First-principles data

a single Mo adatom on Cu(110) under 1.5% of biaxial tension by r²SCAN+rVV10 (remark: this method missed its lab check on metal adatoms; the adatom is metastable, as it's lower once it enters or rearranges the surface) => adsorption energy relative to the free atom (negative = bound) -3.094 eV
single adatom of Co on the Ru(0001) substrate capped with one pseudomorphic Ir layer by RPBE (remark: the same calculation in r2SCAN+rVV10 missed its lab check on metal adatoms; the added element's arrangement is assumed) => adsorption energy relative to the free atom (negative = bound) -3.392 eV